Crystal  System  Theory  Remark  Core-level In 3d5/2 binding-energy shift (relative to In bonded to 3 C in gaseous InEt3) [eV]
(101) surface of α-cristobalite SiO$_2$ with a single-silanol density of 4.9 nm⁻²  In atom (in C4H10InO3; bonded to O and C, and to 2 O of the surface) of the adsorbed product of the step O-InEt2* + O3 → O-InEt(OOOEt)* (earlier: InEt3 binds at O-H and loses Et as C2H6), surface concentration Γ = 0.61 nm⁻²  PBEsol ΔSCF on r2SCAN+rVV10 geometries  not checked against measurements; the product may have lower forms  0.67